DFT results

GGA-PBEsol gives Pb2ZrNbO6 (P4/mmm) a cell length a of 4.090 angstrom, a c of 8.189 angstrom, a density of 8.419 g/cm3, a mean NN distance of 2.198 angstrom, a shortest bond length from Nb to its first coordination sphere of 1.996 angstrom and a largest Nb–ligand distance in the first coordination shell of 2.045 angstrom.
r2SCAN meta-GGA gives ordered Ga$_{1.5}$Al$_{0.5}$BN$_3$ (Cm) a cell length a of 14.38 angstrom, a unit-cell edge length b of 2.888 angstrom, a c of 10.18 angstrom, a density of 3.638 g/cm3, a mean NN distance of 1.650 angstrom and a β angle of the conventional unit cell of 132.4 °.